DFT results

Task: estimate the r2SCAN meta-GGA result for alpha-quartz-type GaAsO4 [P3121] (remark: signs depend on the cell's orientation).
Answer: second-harmonic generation coefficient d11 1.58 pm/V

Task: estimate the r2SCAN meta-GGA result for LiClO₄·3H₂O [P6₃mc, no. 186] (remark: signs depend on the cell's orientation).
Answer: second-harmonic generation coefficient d33 -0.34 pm/V and second-harmonic generation coefficient d31 0.29 pm/V

Q: What does r2SCAN meta-GGA give for BeS [P63mc] (remark: signs depend on the cell's orientation)?
A: The second-harmonic generation coefficient d33 is 3.24 pm/V and the second-harmonic generation coefficient d31 is -1.49 pm/V.

Q: What does r2SCAN meta-GGA give for MgBe₂S₃ (magnesium beryllium sulfide) [Cc, no. 9] (remark: signs depend on the cell's orientation)?
A: The second-harmonic generation coefficient d11 is 1.92 pm/V, the second-harmonic generation coefficient d33 is -1.88 pm/V, the second-harmonic generation coefficient d12 is -1.79 pm/V, the second-harmonic generation coefficient d32 is 1.33 pm/V, the second-harmonic generation coefficient d31 is 1.33 pm/V and the second-harmonic generation coefficient d13 is -0.16 pm/V.

Task: estimate the r2SCAN meta-GGA result for Cd1 Ge2 P4 Zn1 [I4̄, no. 82] (remark: signs depend on the cell's orientation).
Answer: second-harmonic generation coefficient d14 111 pm/V and second-harmonic generation coefficient d31 3.44 pm/V

Task: estimate the r2SCAN meta-GGA result for c-Zr₃N₄ (remark: signs depend on the cell's orientation).
Answer: second-harmonic generation coefficient d14 4.23 pm/V

Task: estimate the r2SCAN meta-GGA result for As2 Na1 O7 Sc1 [C2, no. 5] (remark: signs depend on the cell's orientation).
Answer: second-harmonic generation coefficient d22 1.79 pm/V, second-harmonic generation coefficient d14 0.89 pm/V, second-harmonic generation coefficient d23 -0.72 pm/V and second-harmonic generation coefficient d16 0.08 pm/V

Q: What does r2SCAN meta-GGA give for cubic ZnTe (remark: signs depend on the cell's orientation)?
A: The second-harmonic generation coefficient d14 is 53.3 pm/V.

Task: estimate the r2SCAN meta-GGA result for WOBr4 [I4] (remark: signs depend on the cell's orientation).
Answer: second-harmonic generation coefficient d33 -22.0 pm/V and second-harmonic generation coefficient d31 -12.9 pm/V

Q: What does r2SCAN meta-GGA give for ScWN3 [R3c] (remark: signs depend on the cell's orientation)?
A: The second-harmonic generation coefficient d33 is -95.7 pm/V, the second-harmonic generation coefficient d22 is 19.2 pm/V and the second-harmonic generation coefficient d31 is -10.5 pm/V.

Task: estimate the r2SCAN meta-GGA result for BiCuPtS3 [P212121] (remark: signs depend on the cell's orientation).
Answer: second-harmonic generation coefficient d14 -113 pm/V

Task: estimate the r2SCAN meta-GGA result for BaLa₂S₄ (barium lanthanum sulfide) [I4̄2d, no. 122] (remark: signs depend on the cell's orientation).
Answer: second-harmonic generation coefficient d14 5.45 pm/V

Q: What does r2SCAN meta-GGA give for Li8 O6 Si1 [P6₃cm, no. 185] (remark: signs depend on the cell's orientation)?
A: The second-harmonic generation coefficient d33 is -0.77 pm/V and the second-harmonic generation coefficient d31 is 0.34 pm/V.

Task: estimate the r2SCAN meta-GGA result for Ca1 Mg1 O7 Si2 Sr1 [P2₁, no. 4] (remark: signs depend on the cell's orientation).
Answer: second-harmonic generation coefficient d23 0.14 pm/V, second-harmonic generation coefficient d22 0.08 pm/V, second-harmonic generation coefficient d16 -0.08 pm/V and second-harmonic generation coefficient d14 0.04 pm/V

Task: estimate the r2SCAN meta-GGA result for Rb₂Te₂ (rubidium telluride) [P6̄2m, no. 189] (remark: signs depend on the cell's orientation).
Answer: second-harmonic generation coefficient d11 0.12 pm/V

Task: estimate the r2SCAN meta-GGA result for BaGa2SiSe6 [P1] (remark: signs depend on the cell's orientation).
Answer: second-harmonic generation coefficient d11 24.3 pm/V, second-harmonic generation coefficient d23 -17.3 pm/V, second-harmonic generation coefficient d33 15.9 pm/V, second-harmonic generation coefficient d22 14.7 pm/V, second-harmonic generation coefficient d16 14.5 pm/V and second-harmonic generation coefficient d12 -12.7 pm/V

Q: What does r2SCAN meta-GGA give for ZnHfN₂ (zinc hafnium nitride) [I4̄2d, no. 122] (remark: signs depend on the cell's orientation)?
A: The second-harmonic generation coefficient d14 is 23.7 pm/V.

Q: What does r2SCAN meta-GGA give for La5Y3O12 [I212121] (remark: signs depend on the cell's orientation)?
A: The second-harmonic generation coefficient d14 is -0.52 pm/V.

Task: estimate the r2SCAN meta-GGA result for ZnAl2GeN4 [I-42m] (remark: signs depend on the cell's orientation).
Answer: second-harmonic generation coefficient d14 -2.30 pm/V

Q: What does r2SCAN meta-GGA give for La₃ZnAlS₇ (lanthanum zinc aluminum sulfide) [P6₃, no. 173] (remark: signs depend on the cell's orientation)?
A: The second-harmonic generation coefficient d31 is -2.78 pm/V and the second-harmonic generation coefficient d33 is 1.19 pm/V.

Task: estimate the r2SCAN meta-GGA result for CaSnTeO6 [P312] (remark: signs depend on the cell's orientation).
Answer: second-harmonic generation coefficient d22 0.49 pm/V

Q: What does r2SCAN meta-GGA give for Ti2RuPdSb2 [I-42d] (remark: signs depend on the cell's orientation)?
A: The second-harmonic generation coefficient d14 is -25.9 pm/V.

Task: estimate the r2SCAN meta-GGA result for C4H7KO6 [Cc] (remark: signs depend on the cell's orientation).
Answer: second-harmonic generation coefficient d33 0.73 pm/V, second-harmonic generation coefficient d31 0.64 pm/V, second-harmonic generation coefficient d11 -0.37 pm/V, second-harmonic generation coefficient d12 0.17 pm/V, second-harmonic generation coefficient d32 -0.16 pm/V and second-harmonic generation coefficient d13 -0.13 pm/V

Task: estimate the r2SCAN meta-GGA result for Zr3SiO8 [I-42m] (remark: signs depend on the cell's orientation).
Answer: second-harmonic generation coefficient d14 3.81 pm/V

Q: What does r2SCAN meta-GGA give for Bi₄MgO₈ (bismuth magnesium oxide) [P1, no. 1] (remark: signs depend on the cell's orientation)?
A: The second-harmonic generation coefficient d22 is 27.5 pm/V, the second-harmonic generation coefficient d33 is -22.1 pm/V, the second-harmonic generation coefficient d11 is 16.9 pm/V, the second-harmonic generation coefficient d32 is -11.9 pm/V, the second-harmonic generation coefficient d16 is 8.97 pm/V and the second-harmonic generation coefficient d31 is 5.12 pm/V.

Q: What does r2SCAN meta-GGA give for Na4MgGe2Se6 [C2] (remark: signs depend on the cell's orientation)?
A: The second-harmonic generation coefficient d22 is 11.8 pm/V, the second-harmonic generation coefficient d23 is -2.59 pm/V, the second-harmonic generation coefficient d16 is -1.66 pm/V and the second-harmonic generation coefficient d14 is 0.86 pm/V.

Task: estimate the r2SCAN meta-GGA result for Ca₂In₂O₅ (calcium indium oxide) [Ima2, no. 46] (remark: signs depend on the cell's orientation).
Answer: second-harmonic generation coefficient d31 -2.16 pm/V, second-harmonic generation coefficient d33 1.40 pm/V and second-harmonic generation coefficient d32 -0.25 pm/V

Task: estimate the r2SCAN meta-GGA result for Pb₃ZrTi₂O₉ (lead zirconium titanium oxide) [Pmm2, no. 25] (remark: signs depend on the cell's orientation).
Answer: second-harmonic generation coefficient d31 15.1 pm/V, second-harmonic generation coefficient d32 13.7 pm/V and second-harmonic generation coefficient d33 -1.11 pm/V

Task: estimate the r2SCAN meta-GGA result for Al2 Ca4 Mg1 O14 Si3 [P1, no. 1] (remark: signs depend on the cell's orientation).
Answer: second-harmonic generation coefficient d13 -0.25 pm/V, second-harmonic generation coefficient d22 -0.24 pm/V, second-harmonic generation coefficient d12 0.21 pm/V, second-harmonic generation coefficient d33 -0.17 pm/V, second-harmonic generation coefficient d14 0.15 pm/V and second-harmonic generation coefficient d23 0.15 pm/V

Q: What does r2SCAN meta-GGA give for Nb2 O15 P4 [P2₁, no. 4] (remark: signs depend on the cell's orientation)?
A: The second-harmonic generation coefficient d22 is -0.54 pm/V, the second-harmonic generation coefficient d23 is -0.47 pm/V, the second-harmonic generation coefficient d16 is -0.22 pm/V and the second-harmonic generation coefficient d14 is 0.05 pm/V.

Task: estimate the r2SCAN meta-GGA result for As1 Cd1 P1 Si1 [Cc, no. 9] (remark: signs depend on the cell's orientation).
Answer: second-harmonic generation coefficient d31 -96.4 pm/V, second-harmonic generation coefficient d32 96.1 pm/V, second-harmonic generation coefficient d13 -7.30 pm/V, second-harmonic generation coefficient d11 3.95 pm/V, second-harmonic generation coefficient d12 -1.68 pm/V and second-harmonic generation coefficient d33 0.04 pm/V

Q: What does r2SCAN meta-GGA give for In2 Si1 Te1 [I4̄2d, no. 122] (remark: signs depend on the cell's orientation)?
A: The second-harmonic generation coefficient d14 is -193 pm/V.